First-principles data

Task: estimate the HSE06 result for monoclinic Ta2Nb7 (C2/m, no. 12).
Answer: density of states within about 0.2 eV of the Fermi level 1.191 states/eV per atom

Q: What does HSEsol give for the (10-10) hexagonal MgSc2B6 surface (P6/mmm, no. 191) (4.7 Å film)?
A: The density of states within about 0.2 eV of the Fermi level is 0.327 states/eV per atom.